1. clean, 2×1-reconstructed (001) face of silicon, band of the bend of SiH bonded to three Si (2 modes per cell) at the reacting site after the step Si2H6(g) → Si2H5* + H* (at neighbouring atoms of two dimers in one row (bare Si and bare Ge)), 2.4 nm² supercell: r2SCAN+rVV10 (remark: the product may have lower forms) harmonic wavenumber of the band's lowest mode 619 cm-1, harmonic wavenumber of the band's highest mode 630 cm-1
2. OH-terminated amorphous SiO2 (4.1 OH nm⁻²), band of the O-H stretch of OH bonded to Si (2 modes per cell) at the reacting site before the step O-H* + HfCl4 → O-HfCl3* + HCl, 1.5 nm² supercell: r2SCAN+rVV10 (remark: such values missed their lab check in r2SCAN+rVV10; one small patch, and a learned potential made the glass) harmonic wavenumber of the band's lowest mode 3844 cm-1, harmonic wavenumber of the band's highest mode 3851 cm-1, harmonic wavenumber (as seen by a field normal to the surface) 3850 cm-1, harmonic wavenumber (as seen by a field parallel to the surface) 3845 cm-1